DFT results

crystal	space group	method	theoretical minimum direct band gap [eV]	theoretical SOC-corrected band gap [eV]	theoretical smallest direct gap including spin–orbit coupling (SOC) [eV]
In<sub>2</sub>SnS<sub>4</sub>	#62	DFT-HSE06	1.34	1.34	1.34